Simulation summary

Task: estimate the r²SCAN result for Ag2NbV2S6 (P-1, no. 2).
Answer: ΘCW -61 K

Q: What does r²SCAN give for RhPt2 (I4/mmm)?
A: The ΘCW is 591 K.

Q: What does r²SCAN give for Ti4VFe (C2/m, no. 12)?
A: The ΘCW is -159 K.

Task: estimate the r²SCAN result for TaV2Sn (P4/mmm, no. 123) (remark: The state that began with all its spins parallel has moments of quite other sizes, and lies 78 meV per spin above this order in r2SCAN, which is far more than in the model. So its spins don't follow the model, and none of these values can be relied on).
Answer: ΘCW 799 K

Q: What does r²SCAN give for Zr6MnFe (Amm2, no. 38)?
A: The ΘCW is 448 K.

Task: estimate the r²SCAN result for Mn2Ga (I4/mmm, no. 139) (remark: With all its spins parallel, the crystal lies 23 meV per spin above this order in r2SCAN, which is far more than in the model. So its spins don't follow the model, and none of these values can be relied on).
Answer: ΘCW -1590 K
When Mn2Ga (h) is measured, the Curie-Weiss temperature is -953 K (1113 to 1163 K).

Q: What does r2SCAN+U give for RbEuCl3 (R3c, no. 161)?
A: The ΘCW is -1.3 K.

Task: estimate the r²SCAN result for ZnMnIrO6 (P-31c).
Answer: ΘCW -309 K

Q: What does r²SCAN give for Nb2CrCo3 (R-3m)?
A: The ΘCW is 279 K.

Task: estimate the r²SCAN result for Sc2MnPtC (P4/mmm).
Answer: ΘCW -839 K

Task: estimate the r²SCAN result for La2Nb2O5Se2 (I4/mmm, no. 139).
Answer: ΘCW 387 K

Task: estimate the r²SCAN result for Ba2Mn2S5 (C2/m, no. 12).
Answer: ΘCW -240 K

Task: estimate the r²SCAN result for LiFeCr4O8 (F-43m, no. 216).
Answer: ΘCW -605 K

Q: What does r2SCAN+U give for EuAuIn (Pnma, no. 62)?
A: The ΘCW is 23 K.

Task: estimate the r²SCAN result for Ti4TaBi2 (I4/mcm, no. 140).
Answer: ΘCW 63 K

Task: estimate the r²SCAN result for Sr2CrN3 (Cmcm).
Answer: ΘCW -20 K

Task: estimate the r²SCAN result for CoNiZn4 (Cmmm, no. 65) (remark: The state that began with all its spins parallel has lost its moments, and lies 2.5 meV per spin above this order in r2SCAN, which is far less than parallel spins do in the model. So its spins don't follow the model, and none of these values can be relied on).
Answer: ΘCW 22 K

Q: What does r²SCAN give for Ni5GaSe8 (F-43m)?
A: The ΘCW is -137 K, the spin wave stiffness D is 1080 meV Å² and the Aex is 4.9 pJ/m.

Q: What does r²SCAN give for Sc3As2 (Pnma, no. 62)?
A: The ΘCW is 95 K.

Task: estimate the r²SCAN result for Ti5MnFe4 (P4/mmm, no. 123).
Answer: ΘCW 556 K

Q: What does r²SCAN give for Ta2FePt (P4/mmm, no. 123)?
A: The ΘCW is 201 K and the highest magnon speed is 40 km s⁻¹.

Task: estimate the r²SCAN result for Sc5InGa3 (P63/mcm, no. 193).
Answer: ΘCW 45 K

Task: estimate the r²SCAN result for LaCo2Zn5 (Immm, no. 71).
Answer: ΘCW 41 K and lowest magnon propagation speed 49 km s⁻¹

Q: What does r²SCAN give for Sr2ZnRuO5 (Cmc21)?
A: The ΘCW is -87 K.